DFT results

Crystal, Case, Method, Remark, log10(k/s⁻¹) from the adsorbed state at 300 °C, log10(k/s⁻¹) from the adsorbed state at 400 °C
"OH-terminated α-cristobalite SiO₂(101), 4.9 single SiOH/nm²", "reaction O-Si(nPr)Cl2* + H2O → O-Si(nPr)Cl(OH)* + HCl (co-reactant's ligand exchange; following O-H* + Si(nPr)Cl3 → O-Si(nPr)Cl2* + HCl; the grafted Si is bonded to one O of the surface), 1.63 nm² cell", transition-state theory on ωB97M-V//r2SCAN+rVV10, r2SCAN+rVV10 missed its lab check on barriers, 6.3, 7.1